trigonal Ti3NiS6 (P-31c, No. 163), Sn on the Ni site, 1 of 4 replaced by r²SCAN+rVV10 -> DOS within ~0.4 eV of E_F 0.430 states/eV per atom
YbNi2P2 (Fmmm) by HSE06 hybrid DFT -> volume 13.9 Å^3/atom
orthorhombic Pd7BiAs2 (Fmmm, No. 69) by r2SCAN meta-GGA -> volume 17.1 Å^3/atom
Y6As2SbBi3 (P-1), neutral Sb-on-As antisite, 36-atom cell by HSE06 hybrid DFT -> DOS within ~0.4 eV of E_F 0.110 states/eV per atom